{"compound": "nitrided SiO2/Si(001)", "system": "Si dangling bond (backed by three Si, a model of the Pb1 centre) near the interface, 0.6 Å from interface 2 on the Si side", "method": "DFT-r2SCAN", "remark": "one site in one model; one charge is only metastable; the same calculation in HSE06 failed its lab check", "(+1/0) charge transition level above the Si VBM [eV]": -0.37}
{"compound": "oxygen vacancy (V_O) in the vicinity of the HfO2/Si(001) interface", "system": "HfO2 on the top face of Si(001), site bonded to 3 Hf in the amorphous HfO2, 6.5 Å from interface 1", "method": "DFT-HSE06", "remark": "one site in one model; one charge is only metastable; this method missed its lab check", "(+1/0) charge transition level above the Si VBM [eV]": 1.37, "(+1/0) charge transition level below the CBM of Si [eV]": -0.24, "ε(+1/0) − E_VBM, a-HfO2 [eV]": 3.76, "conduction band minimum of amorphous HfO2 minus the (+1/0) charge transition level [eV]": 1.80}
{"compound": "interstitial H near the interfaces of HfO2 on an interfacial SiO2 layer on Si(110)", "system": "2.7 Å into the amorphous SiO2 from interface 3, the second interface of SiO2 with HfO2, bonded to 1 O at charge +1, bonded to 2 Hf at charge -1", "method": "DFT-HSE06", "remark": "one site in one model; its depth differs with its charge; this method missed its lab check", "(+1/-1) charge transition level above the Si VBM [eV]": 0.97, "(+1/-1) charge transition level below the CBM of Si [eV]": 0.16, "ε(+1/-1) − E_VBM, a-HfO2 [eV]": 3.56, "conduction band minimum of amorphous HfO2 minus the (+1/-1) charge transition level [eV]": 2.00, "ε(+1/-1) − E_VBM, a-SiO2 [eV]": 4.39, "conduction band minimum of amorphous SiO2 minus the (+1/-1) charge transition level [eV]": 3.09}
{"compound": "O vacancy near the interface of Hf0.5Zr0.5O2/SiO2 on Si(001)", "system": "0.4 Å into the amorphous SiO2 from interface 3, the second interface of SiO2 with Hf0.5Zr0.5O2, at a site bonded to 1 Hf + 1 Si + 1 Zr", "method": "DFT-r2SCAN", "remark": "one site in one model; a metastable level in HSE06; not converged with the cell's size; the same calculation in HSE06 missed its lab check", "(+2/+1) charge transition level above the Si VBM [eV]": 0.49}
{"compound": "interstitial H near the Si3N4/Si(001) interface", "system": "7.2 Å into the Si from interface 1, bonded to 2 Si at charge +1, bonded to 1 Si at charge -1", "method": "DFT-HSE06", "remark": "one site in one model; this method missed its lab check", "(+1/-1) charge transition level above the Si VBM [eV]": 0.81, "(+1/-1) charge transition level below the CBM of Si [eV]": 0.32, "ε(+1/-1) − E_VBM, a-Si3N4 [eV]": 2.36, "conduction band minimum of amorphous Si3N4 minus the (+1/-1) charge transition level [eV]": 2.08}
{"compound": "single Si vacancy in the near-interface region of Si4O5N2 on (001)-oriented Si", "system": "site with 4 bonded Si neighbours, 5.0 Å into Si from interface 2", "method": "DFT-HSE06", "remark": "one site in one model; one charge is only metastable; the defect moves or rebonds away from this site; the carrier is trapped on other atoms nearby; this method missed its lab check", "(-1/-2) charge transition level above the Si VBM [eV]": 1.49, "(-1/-2) charge transition level below the CBM of Si [eV]": -0.36, "ε(-1/-2) − E_VBM, a-Si4O5N2 [eV]": 3.68, "conduction band minimum of amorphous Si4O5N2 minus the (-1/-2) charge transition level [eV]": 2.32}
{"compound": "an O vacancy near the interface of Al2O3 on Si(001)", "system": "5.4 Å into the amorphous Al2O3 from interface 1, the upper (001) face of Si against Al2O3, at a site bonded to 4 Al", "method": "DFT-r2SCAN", "remark": "one site in one model; one charge is only metastable; not converged with the cell's size; a lower structure may be missing; the same calculation in HSE06 missed its lab check", "(+2/+1) charge transition level above the Si VBM [eV]": 1.84, "(+2/0) charge transition level above the Si VBM [eV]": 1.43}